| crystal | space group | system | method | remark | result |
|---|---|---|---|---|---|
| Cs2In2Br3F3 | R3m | - | LDA | - | hole effective mass (harmonic mean over directions) 1.238 m0 |
| monoclinic GeZrO4 | P21/m | uniaxial strain ε = +1% along [010] | HSE06@PBE | - | calculated electronic band gap 5.55 eV |
| tetragonal ordered Hf0.5Zr0.5O2 | I41/a | (001) in-plane biaxial strain of +4.5% | SevenNet-l3i5 (machine-learned potential) | - | mean atomic volume 12.2 Å^3/atom |
| Co4Fe2InGe | P4/nmm | - | PET-OMat-S (machine-learned potential) | without LO-TO splitting | highest optical phonon frequency at Γ 272 cm-1 |
| orthorhombic NbWCN | Pmm2 | - | PW91 | - | density of states within about 0.2 eV of the Fermi energy 0.118 states/eV per atom |
| cubic palladium monoantimonide (PdSb) | F-43m | - | RPBE | doubtful | ⟨vF⟩ 7.482 10⁵ m/s |
| orthorhombic ZrTiSiGe | Pmmm | +3% uniaxial deformation along [001], cell otherwise fixed | r2SCAN | - | mean distance to the closest neighbouring atom 2.685 Å; shortest bond length from Ti to its first coordination sphere 2.685 Å; d_max from Ti to its first coordination shell 3.097 Å |
| rhombohedral Ga3ScO6 | R3 | in the unit cell of Ga3AlO6 | r2SCAN | - | C13 214.2 GPa; C33 400.9 GPa; C44 110.0 GPa; ν_VRH 0.341; polycrystalline P-wave velocity 8.489 km s⁻¹; polycrystalline shear wave velocity 4.173 km s⁻¹ |